Simulation summary

Sr2BiRuO6 in P2_1/c by DFT (r2SCAN) -> formation energy -2.0 eV per atom
CaB5O7F3 in Cmc2_1 by DFT (r2SCAN) -> formation energy -2.9 eV per atom
Y3PtAgAuIn3 in P-6 by DFT (r2SCAN) -> formation energy -0.9 eV per atom
Rh2CuZn in C2/m by DFT (r2SCAN) -> formation energy -0.1 eV per atom
ZnInAl in Pm by DFT (r2SCAN) -> formation energy 0.1 eV per atom
La3Ni2 in C2/m by DFT (r2SCAN) -> formation energy -0.2 eV per atom
Y6Ni2N in P21/c by DFT (r2SCAN) -> formation energy -0.6 eV per atom
Ba8PtAu3 in C222 by DFT (r2SCAN) -> formation energy -0.6 eV per atom
InBrCl2 in P-1 by r2SCAN+rVV10 -> formation energy -1.3 eV per atom
CsK2Mn(PO4)2 in C2/m by r2SCAN+U -> formation energy -2.5 eV per atom
Zr8FeIr3 in C222 by DFT (r2SCAN) -> formation energy -0.5 eV per atom
MgZn3Ga in P2_1/m by DFT (r2SCAN) -> formation energy 0.0 eV per atom